DFT results

Calculations on A7 elemental antimony (+1% biaxial strain parallel to (0001)) with PBEsol+D3(BJ) yield a calculated band gap of 0.00 eV. Experiment gives unstrained Sb (amorphous) a band gap of 0.1 eV.

With SevenNet-0 (machine-learned potential), we obtain for In8Cu5Au3 (space group P-3m1, No. 164) an incompressibility of 68 GPa.

With PBEsol, we obtain for Ni3Co4Fe (space group P-4m2, No. 115) (remark: doubtful) a magnetization M of 0.87 μ_B/atom.

Calculations on a sheet of In4TeSeS2 (+1% uniaxial strain in its plane, at right angles to a shortest lattice vector) with PBEsol yield a calculated lowest direct bandgap of 1.357 eV.